SiMe3(NHSiMe3) adsorbed on bare Ru(0001) (non-dissociative adsorption, θ = 0.99 nm⁻²) was studied in rev-vdW-DF2 (remark: at best metastable, as a reacted form is lower in r2SCAN+rVV10), where its shortest H(adsorbate)-Ru(surface) bond length equals 2.02 Å.
The etch step *Ti + *OH + HF(g) + NH3(g) → *Ti-F + H2O(g) + NH3(g) (HF turning OH into H2O, with NH3 as the proton's relay) on hydroxylated anatase TiO₂(001) bearing 4.7 terminal OH groups per nm² (1.28 nm^2 surface supercell) was studied in ωB97M-V//r2SCAN+rVV10 (remark: not checked against measurements), where its ΔEr from isolated reactants to desorbed products equals -0.42 eV and its energy of the separated products relative to the separated reactants, at the most favourable site found equals -0.46 eV.